First-principles data

* tetragonal TiIrCoAl (#99): DFT-PBEsol (remark: doubtful) spin polarisation of the electronic states near the Fermi level 14.14 %